DFT results

At the HSE06 (partly with r2SCAN force constants) + T-matrix and Boltzmann transport level, an iridium atom occupying an indium lattice site in zinc indium gallium oxide ZnInGaO<sub>4</sub> (R3m) (ordered structure, neutral defects, concentration 1 × 10²⁰ cm⁻³, directionally averaged) (remark: the same calculation in r2SCAN missed its lab check; the real, disordered material conducts heat much less well; probably a little high, from the phonon mesh) shows a relative decrease in lattice thermal conductivity κ<sub>L</sub> at 300 K of 4.9 % and an excess thermal resistivity at 300 K of 2.1 m K/kW.
According to PBEsol (partly with r2SCAN force constants) + T-matrix and Boltzmann transport, a sulfur atom occupying a carbon lattice site in 3C-SiC (F-43m) (q = +1, S = 1/2, n<sub>def</sub> = 1 × 10²⁰ cm⁻³, no scattering by free electrons or holes) (remark: the same calculation in r2SCAN missed its lab check on dopants that give free carriers; the defect's scattering is probably a little low; leaves out scattering by the defect's spin or reorientation; may not be converged in the phonon mesh) has a relative decrease in lattice thermal conductivity κ<sub>L</sub> at 300 K of 42 % and an excess thermal resistivity at 300 K of 1.5 m K/kW.
According to r2SCAN + T-matrix and Boltzmann transport, molybdenum on a lattice site in c-Si (q = -1, S = 1/2, n<sub>def</sub> = 1 × 10²⁰ cm⁻³, no scattering by free electrons or holes) (remark: this method missed its lab check on dopants that give free carriers; leaves out scattering by the defect's spin or reorientation; sensitive to a small gap between the defect's levels) has a relative decrease in lattice thermal conductivity κ<sub>L</sub> at 300 K of 56 % and an excess thermal resistivity at 300 K of 7.7 m K/kW.
According to r2SCAN + T-matrix and Boltzmann transport, a nickel atom occupying an indium lattice site in zinc-blende InP (F-43m) (charge state -1, 2 unpaired electrons, free-carrier scattering neglected, defect concentration 1 × 10²⁰ cm⁻³) (remark: this method missed its lab check on dopants that give free carriers; the defect's scattering is probably a little low; leaves out scattering by the defect's spin or reorientation) has a relative decrease in lattice thermal conductivity κ<sub>L</sub> at 300 K of 73 % and an excess thermal resistivity at 300 K of 42 m K/kW.
According to HSE06 (partly with r2SCAN force constants) + T-matrix and Boltzmann transport, an interstitial cobalt atom in wurtzite AlN (P6<sub>3</sub>mc) (q = +1, S = 2/2, n<sub>def</sub> = 1×10²⁰ cm⁻³, without phonon–carrier scattering, orientational average) (remark: the same calculation in r2SCAN missed its lab check on dopants that give free carriers; the defect's scattering is probably a little low; leaves out scattering by the defect's spin or reorientation) has a relative decrease in lattice thermal conductivity κ<sub>L</sub> at 300 K of 54 % and an excess thermal resistivity at 300 K of 3.5 m K/kW.